We ran r²SCAN+rVV10 on the (11-20) surface of hexagonal (P-3m1) La2O3 (with water at a chemical potential of -1.0 eV from a free molecule's energy at 0 K, lowest termination found) (remark: this method missed its lab check) and found that its surface free energy is 0.75 J m⁻².